Calculated properties

Si-Si oxidation in the SiH2(SiH3)-SiH3 silicon cluster model by H2O2(aq), 3 further explicit waters, etchant at 1 mol/L, multistep oxidation | r²SCAN-D4/SMD//B3LYP-D4 (remark: this method missed its lab check) | Gibbs free energy of the reactant complex relative to the separated reactants at 25 °C 30.7 kJ/mol | relative Gibbs free energy of TS1 (Si-O bond forming and 2 H transfers, 25 °C, separated reactants set to zero) 95.1 kJ/mol | ΔG (separated reactants → intermediate, bond uncleaved, T = 25 °C) 93.5 kJ/mol | second transition-state free energy at 25 °C for silicon–oxygen bond formation with hydrogen transfer and cleavage of the Si–Si and O–O bonds, referenced to infinitely separated reactants 87.0 kJ/mol | relative free energy of the product complex (PC) at 25 °C, with the sum of the isolated reactants set to zero -450.4 kJ/mol
aqueous-phase acidic hydrolysis of the silicon–nitrogen bond by H3O⁺ in silicon nitride modeled as the Si(NH2)F2-NH2 cluster, 3 further explicit waters, etchant at 1 mol/L, associative path | ωB97M-V/C-PCM//B3LYP-D4 (remark: this method missed its lab check) | Gibbs free energy of the reactant complex relative to the separated reactants at 25 °C 25.9 kJ/mol | ΔG(INT1, adduct) at 25 °C relative to separated reactants -20.8 kJ/mol | ΔG‡(TS2, H transfer) measured from the separated reactants at 25 °C -13.6 kJ/mol | G(INT2, adduct) − G(separated reactants) at 25 °C -21.2 kJ/mol | Gibbs free energy of the third intermediate (adduct) relative to the separated reactants at 25 °C -21.5 kJ/mol | free energy ΔG of the fourth reaction intermediate referenced to infinitely separated reactants (adduct, 25 °C) -75.7 kJ/mol
breaking of the Ge-O bond in a cluster model of GeO2, GeF3-OGe(OH)3, on reaction with F⁻ in the aqueous phase, 3 further explicit waters, etchant at 1 mol/L, associative path | ωB97M-V/C-PCM//B3LYP-D4 (remark: this method missed its lab check) | Gibbs free energy of the reactant complex relative to the separated reactants at 25 °C 9.8 kJ/mol | ΔG(INT1, adduct) at 25 °C relative to separated reactants -78.0 kJ/mol | free energy of the second transition state (formation of the Ge–O bond) relative to the isolated reactants at 25 °C -79.0 kJ/mol | G(INT2, adduct) − G(separated reactants) at 25 °C -102.4 kJ/mol | G(TS3, 3 H transfers) − ΣG(isolated reactants) at 25 °C -61.0 kJ/mol | Gibbs free energy of the third intermediate (adduct) relative to the separated reactants at 25 °C -87.9 kJ/mol
aqueous acid attack by H3O⁺ on cluster-modeled SnO2 (Sn(OH)3-OSn(OH)3) with hydrolytic Sn-O bond rupture, 6 further explicit waters, etchant at 1 mol/L, hydrolysis | LC-ωPBE-D3(BJ)/SMD//B3LYP-D4 (remark: this method missed its lab check; includes the metal's uptake of water; the metal may hold too few waters; forms with a further bridge, which can be much lower, were left out) | Gibbs free energy of the reactant complex relative to the separated reactants at 25 °C -90.4 kJ/mol | G(TS) − ΣG(isolated reactants) for Sn–O bond cleavage at 25 °C -47.4 kJ/mol | relative free energy of the product complex (PC) at 25 °C, with the sum of the isolated reactants set to zero -48.8 kJ/mol
reaction in water in which HF and H3O⁺ jointly split the Zr–N bond of a Zr(OH)3-NH2 cluster mimicking an oxidized zirconium nitride surface, 3 further explicit waters, etchant at 1 mol/L, its parts already together, a path on which the metal first binds the new group | ωB97M-V/C-PCM//B3LYP-D4 (remark: this method missed its lab check; includes the metal's uptake of water; the metal may hold too few waters) | Gibbs free energy of the reactant complex relative to the separated reactants at 25 °C -197.1 kJ/mol | first transition-state free energy referenced to the reactants at infinite separation (zirconium–fluorine bond formation, 25 °C) -144.4 kJ/mol | ΔG(INT) relative to isolated reactants (bond unbroken, new metal-bound group other than H₂O, T = 25 °C) -227.4 kJ/mol | free energy of the second transition state (Zr–N bond breaking) relative to the isolated reactants at 25 °C -186.4 kJ/mol | relative free energy of the product complex (PC) at 25 °C, with the sum of the isolated reactants set to zero -239.1 kJ/mol
aqueous cleavage of the Sn-O bond of Sn(OH)3-OIn(OH)2(H2O) (a cluster model of an oxide of In, Ga, Zn or Sn, such as IGZO or ITO) by water, 3 further explicit waters, in pure water, hydrolysis | ωB97M-V/SMD//B3LYP-D4 (remark: this method missed its lab check; includes the metal's uptake of water; the metal may hold too few waters; forms with a further bridge, which can be much lower, were left out) | Gibbs free energy of the reactant complex relative to the separated reactants at 25 °C -95.3 kJ/mol | G(TS) − ΣG(isolated reactants) for Sn–O bond cleavage at 25 °C -44.0 kJ/mol | relative free energy of the product complex (PC) at 25 °C, with the sum of the isolated reactants set to zero -48.5 kJ/mol
aqueous wet-etch step in which two HF together break the Sn-O bond of the SnO2 model Sn(OH)3-OSn(OH)3, 3 further explicit waters, etchant at 1 mol/L, its parts already together, a path on which the metal first binds the new group | r²SCAN-D4/SMD//B3LYP-D4 (remark: this method missed its lab check; includes the metal's uptake of water; the metal may hold too few waters; forms with a further bridge, which can be much lower, were left out) | Gibbs free energy of the reactant complex relative to the separated reactants at 25 °C -90.4 kJ/mol | Gibbs energy of activation for TS1 measured from the separated reactants (Sn-F formation and H transfer, 25 °C) -81.0 kJ/mol | G(first intermediate) − G(separated reactants) at 25 °C (intermediate with the bond intact and a new non-water group on the metal) -146.0 kJ/mol | Gibbs free energy of TS2 (Sn–F bond formation with H transfer) relative to the separated reactants at 25 °C -99.9 kJ/mol | ΔG of the second intermediate vs. separated reactants (bond intact, new ligand other than H2O on the metal, 25 °C) -171.1 kJ/mol | relative Gibbs energy of TS3 (Sn-O scission, 25 °C, separated reactants = 0) -104.1 kJ/mol
HF-induced cleavage of the Si–H bond in a Si(OSiH3)2(SiH3)-H cluster representing native silicon oxide in water, 3 further explicit waters, etchant at 1 mol/L, associative path | r²SCAN-D4/SMD//B3LYP-D4 (remark: this method missed its lab check) | Gibbs free energy of the reactant complex relative to the separated reactants at 25 °C 31.4 kJ/mol | relative Gibbs free energy of TS1 (Si-F bond forming and 2 H transfers, 25 °C, separated reactants set to zero) 43.1 kJ/mol | Gibbs free energy of the intermediate (adduct) relative to the separated reactants at 25 °C 42.3 kJ/mol | Gibbs free energy of TS2 (Si–H bond cleavage with H transfer) relative to the separated reactants at 25 °C 55.4 kJ/mol | relative free energy of the product complex (PC) at 25 °C, with the sum of the isolated reactants set to zero -70.5 kJ/mol